Simulation summary

- monoclinic Y4MnFe3O12 in Pc, no. 7: r2SCAN compression modulus 186 GPa
- orthorhombic Be(NO3)F in I2_12_12_1, no. 24: r²SCAN+rVV10 formation energy -1.50 eV per atom
- HfZnP in P3m1: r²SCAN+rVV10 calculated density 8.75 g/cc, energy relative to competing phases 58 meV per atom, crystal binding energy relative to isolated atoms 4.89 eV per atom, N(EF) 0.26 per eV per atom
- orthorhombic aluminum phosphate (AlPO4) in Pnma, no. 62: r2SCAN rigidity modulus 92 GPa, E 225 GPa [measured: AlPO4 (α-quartz type, P3121): shear modulus 33.02 GPa (298 K, Hill average from single-crystal constants, ultrasonic pulse)]